Calculated properties

crystal & space group & functional & remark & energy of mixing from Nb2Co2Al and Nb2Ru2Al in the Immm structure [meV/atom] \\
\hline
Al$_{2}$RuCo$_{3}$Nb$_{4}$ & C2 & r²SCAN & doubtful: the cell and its end members may not have kept one structure & -0.433 \\